Co2AlSn (Fm-3m), (110) surface
functional: the study of adsorption in BEEF-vdW (on RPBE's structures)
BEEF-vdW ensemble uncertainty in the O adsorption energy: 0.31 eV

Sc3Te (Cmcm, no. 63), (010) face
functional: the study of adsorption in BEEF-vdW (on RPBE's structures)
BEEF-vdW ensemble uncertainty in the O adsorption energy: 0.44 eV

Ta3GaC2 (P63/mmc), (10-10) surface
functional: the study of adsorption in BEEF-vdW (on RPBE's structures)
BEEF-vdW ensemble uncertainty in the O adsorption energy: 0.31 eV

Mn2Ni5Ge (Pbam, no. 55), (041) face
functional: the study of adsorption in BEEF-vdW (on RPBE's structures)
BEEF-vdW ensemble uncertainty in the O adsorption energy: 0.25 eV

MnIr2 (Cmmm, no. 65), (311) face, slab: large
functional: the study of adsorption in BEEF-vdW (on RPBE's structures)
BEEF-vdW ensemble uncertainty in the O adsorption energy: 0.22 eV

Pd3Te2 (Cmcm, no. 63), (110) face
functional: the study of adsorption in BEEF-vdW (on RPBE's structures)
BEEF-vdW ensemble uncertainty in the O adsorption energy: 0.50 eV
BEEF-vdW uncertainty in the adsorption energy of CO: 0.16 eV
standard deviation of E_ads(O) − E_ads(CO) over the BEEF-vdW ensemble: 0.39 eV

SrPd2In (P63/mmc, no. 194), (11-20) face, slab: large
functional: the study of adsorption in BEEF-vdW (on RPBE's structures)
BEEF-vdW ensemble uncertainty in the O adsorption energy: 0.38 eV

Sc2NbB6 (P6/mmm, no. 191), (11-21) face
functional: the study of adsorption in BEEF-vdW (on RPBE's structures)
BEEF-vdW ensemble uncertainty in the O adsorption energy: 0.28 eV

L12 ScPd3 (Pm-3m), (111) surface
functional: the study of adsorption in BEEF-vdW (on RPBE's structures)
BEEF-vdW ensemble uncertainty in the O adsorption energy: 0.23 eV
BEEF-vdW uncertainty in the adsorption energy of OOH: 0.25 eV
standard deviation of E_ads(O) − E_ads(OOH) over the BEEF-vdW ensemble: 0.13 eV

Ti2Ge (P-62m, no. 189), (0001) face, slab: large
functional: the study of adsorption in BEEF-vdW (on RPBE's structures)
BEEF-vdW ensemble uncertainty in the O adsorption energy: 0.29 eV

Mg5Zr3 (P4/mmm, no. 123), (001) face
functional: the study of adsorption in BEEF-vdW (on RPBE's structures)
BEEF-vdW ensemble uncertainty in the O adsorption energy: 0.55 eV

Hf3TiN4 (R-3m, no. 166), (01-18) face
functional: the study of adsorption in BEEF-vdW (on RPBE's structures)
BEEF-vdW ensemble uncertainty in the O adsorption energy: 0.41 eV

HfTa2C3 (Immm, no. 71), (010) face, slab: large
functional: the study of adsorption in BEEF-vdW (on RPBE's structures)
BEEF-vdW ensemble uncertainty in the O adsorption energy: 0.43 eV

MnGa2 (P4/mmm, no. 123), (001) face
functional: the study of adsorption in BEEF-vdW (on RPBE's structures)
BEEF-vdW ensemble uncertainty in the O adsorption energy: 0.14 eV
BEEF-vdW ensemble uncertainty in the N adsorption energy: 0.25 eV
BEEF-vdW ensemble standard deviation of E_ads(N) − E_ads(O): 0.20 eV